We ran rev-vdW-DF2 on GeSSe (C2/m) and found that its conduction-band effective mass is 0.53 mₑ.
We ran rev-vdW-DF2 on a nanosheet of CaTlSCl (bilayer, 0° twist, Tl atop Ca) and found that its theoretical band gap is 0.9 eV.